Computed values

We ran RPBE on r2SCAN+rVV10 geometries on a short-circuited Pt(001)/PbTiO3(001)/Pt(001) capacitor with a tetragonal P4mm film (17 cation planes thick, ending in PbO, fcc Pt strained to fit the film, abrupt single-domain model, with La in place of all the outermost cations at its top interface, polarized away from the top interface) (remark: not checked against measurements; a band edge is near the Fermi level in r2SCAN+rVV10, so carriers may spill into the film) and found that its change in electron barrier height at the top interface relative to the stoichiometric interface is 0.44 eV.
We ran r2SCAN-D4//PBE0-D3(BJ) on the gas-phase reaction SiH3(NSi2H6) + H2O → SiH3(OH) + disilazane (NSi2H6: disilylamido) (remark: not checked against measurements; the barrier from the reactants' complex may be much higher) and found that its Δ‡H (one step, 298 K, from separated reactants) is 93.6 kJ mol⁻¹.
We ran HSE06 on r2SCAN geometries on an In atom (bonded to 5 O at 2.09 to 2.19 Å) in low-density non-crystalline InGaZnO4 (mass density 4.75 g/cm³) (defect-free, melt-quenched sample 4) (remark: such values missed their lab check, which had only other elements; a learned potential made the glass; the sign means little, as η is near 1) and found that its ¹¹⁵In NQCC (C_Q) is 241 MHz.
We ran HSE06 ΔSCF on r2SCAN+rVV10 geometries on a surface Hf atom (bonded to 6 O; 0.8 Å below the adsorbate-free surface's top heavy atom) beside intact adsorbed acetic acid on clean (001)-oriented monoclinic HfO2 surface (surface coverage 0.95 nm⁻²) (remark: its lab check passed, but had no case like this; the surface is metastable, as it has a lower form; at best metastable, as a reacted form is lower; a bond of the surface opens; less sure for a transition metal in a compound) and found that its Hf 4f7/2 relative binding energy (substrate line set to zero) is 0.18 eV.